Simulation summary

r2SCAN meta-GGA gives HfGeO4 (space group I41/amd) a self-trapped hole (STH) binding energy of 0.546 eV and a hole polaron level above the VBM of 1.69 eV.
r2SCAN meta-GGA predicts that the silver mercury oxide Ag$_2$HgO$_2$ (space group P4$_3$2$_1$2, #96) (remark: no self-trapped carrier was found) has a self-trapped hole (STH) binding energy of 0.00 eV.
r2SCAN+rVV10 predicts that BaZnOTe (space group Cmcm, #63) (remark: no self-trapped carrier was found) has a self-trapped hole (STH) binding energy of 0.00 eV.
r2SCAN meta-GGA predicts that Y$_6$TeO$_{12}$ (space group R$\bar{3}$, #148) has a self-trapped hole (STH) binding energy of 0.749 eV and a hole polaron level above the VBM of 2.03 eV.
r2SCAN meta-GGA gives the lithium barium tantalum nitride Li$_3$Ba$_2$TaN$_4$ (space group C2/c, #15) (remark: no self-trapped carrier was found) a self-trapped hole (STH) binding energy of 0.00 eV.
r2SCAN+rVV10 predicts that the magnesium zinc selenide Mg$_4$ZnSe$_5$ (space group P2$_1$, #4) (remark: no self-trapped carrier was found) has a self-trapped hole (STH) binding energy of 0.00 eV.
r2SCAN+rVV10 predicts that Mg2TeSe (space group R3m) (remark: no self-trapped carrier was found) has a self-trapped hole (STH) binding energy of 0.00 eV.
r2SCAN meta-GGA gives Ca2V2O7 (space group C2/m) a self-trapped hole (STH) binding energy of 0.69 eV, a hole polaron level above the VBM of 1.87 eV and an O-centered hole polaron level depth of 1.87 eV.